Within LDA, CdZnTe2 [R3m] is found to have a computed energy gap of 0.64 eV. Li8CoO6 [P63cm] (uniaxially strained by +1% along [0001]) was studied in GGA-PBE (remark: doubtful), where its computed energy gap equals 0.17 eV.